Compound & Space group & Case & Method & Remark & Result \\
\hline
4H-silicon carbide & P6$_{3}$mc, no. 186 & magnesium–oxygen complex (Mg$_{Si}$–O$_{i}$), 4H polytype, charge 0, on the C site with 4 Si at 1.88 to 1.90 Å and the Si site with 4 C at 1.88 to 1.89 Å, atom: Mg with 1 O at 1.97 Å and 4 C at 2.03 to 2.41 Å, part of the defect & PBEsol ΔSCF on r2SCAN geometries & such values missed their lab check, which had only other elements; the frozen core may make Mg's shifts 10 to 20% too large & Mg 2p core-level binding energy shift relative to substitutional Mg on the Si site in charge state -2 1.60 eV \\
In-Ga-Zn oxide (amorphous, 5:1:6 metal atomic ratio) & - & O atom (bonded to 1 In, 1 Ga and 1 Zn; to 2 In, 1 Ga and 1 Zn without the defect; 3.22 Å from the defect) at an O vacancy (charge +2; the missing O was bonded to 2 In and 2 Zn; nearest metals In at 2.2 Å, Zn at 2.5 Å, Zn at 2.5 Å, Zn at 2.9 Å and Zn at 3.2 Å) & LAK on r2SCAN geometries & such values missed their lab check; a learned potential made the glass; includes a lasting rearrangement of the glass & electric quadrupole coupling constant C_Q of the O-17 nucleus 5.17 MHz \\
Al2O3 on 4H-SiC(0001) & - & O atom (bonded to 4 Al at 1.84 to 2.20 Å; 4.3 Å from the defect's centre; 3.1 Å into the amorphous Al2O3 from the interface at the Si face (0001) of 4H-SiC) at an O vacancy (charge +2; 5.3 Å into the amorphous Al2O3 from the interface at the C face (000-1) of 4H-SiC) in a stack & PBEsol ΔSCF on HSE06 geometries & atoms' shifts narrowly missed their lab check; one small model of the interface; includes a wider rearrangement of the stack & O 1s binding energy shift arising from final-state effects, relative to the average line inside the amorphous Al$_{2}$O$_{3}$ in the absence of the defect -0.34 eV \\
H diffusion along the coincidence interface of Rh(111) with Ta-terminated WC-type TaN(0001) & - & matched at 16:13 surface cells, rotated by 13.9°, TaN strained by 1.5% and 1.5% & r2SCAN & this method missed its lab check; an idealized interface & E$_{m}$(H_i) along [-101] 0.68 eV; E$_{m}$(H_i) along [1-21] 0.68 eV \\